We ran r2SCAN ΔSCF on r2SCAN+rVV10 geometries on a Cl atom (bonded to Zr) of intact adsorbed ZrCl4 on hydroxylated monoclinic HfO2(-111) surface (2.3 terminal OH/nm², 2.3 bridging OH/nm²) (coverage 0.76 × 10¹⁴ cm⁻²) (remark: its lab check passed, but had no case like this; at best metastable, as a reacted form is lower; a bond of the surface opens) and found that its Cl 2p3/2 core ionization energy (relative to the vacuum level of the surface with no adsorbate, calibrated using one experimental peak) is 203.34 eV.